Calculated properties

Within DFT (r2SCAN), Nd3Cu4Sn4 (space group Immm) is found to have an absorption of a small sphere in water (400 to 700 nm) of 12 μm²/μm³ and an absorption of a small sphere in water (700 to 1350 nm) of 5.0 μm²/μm³.

NbRuTa2 (space group P4/mmm) was studied in DFT (r2SCAN), where its absorption of a small sphere in water (400 to 700 nm) equals 12 μm²/μm³ and its absorption of a small sphere in water (700 to 1350 nm) equals 3.8 μm²/μm³.

InPtRh2Sc4 (space group R-3m) was studied in DFT (r2SCAN), where its absorption of a small sphere in water (400 to 700 nm) equals 22 μm²/μm³ and its absorption of a small sphere in water (700 to 1350 nm) equals 7.4 μm²/μm³.

Y6SbTe2Se3 (space group C2/m) was studied in r2SCAN+rVV10, where its absorption of a small sphere in water (400 to 700 nm) equals 24 μm²/μm³ and its absorption of a small sphere in water (700 to 1350 nm) equals 13 μm²/μm³.